When the Pd_Si defect in beta-silicon nitride (charge 0, spin 1, about C1 symmetry, nucleus: Pd with 4 N at 1.88 to 2.05 Å, part of the defect and with the most spin) is calculated with DD-PBE0 on HSE06 geometries (remark: transition-metal guests' couplings missed their lab check; the ground state is unsure; the orbital term is left out, and may be large), the axial ¹⁰⁵Pd hyperfine coupling b (A∥ = a + 2b) is 15.7 MHz.